Compound; Case; Theory; Remark; Energy relative to AbbA BccB stacking [meV per unit cell]
midpoint structure between the AbbA BccB and AbbA CaaC registries of R-stacked bilayer GaSe; at -4% biaxial strain, sites lettered from the bottom, anions in capitals; HSE06-D3(BJ) on r2SCAN+rVV10 geometries; "not checked against measurements; sensitive to the layer spacing, which this method didn't relax"; 17.46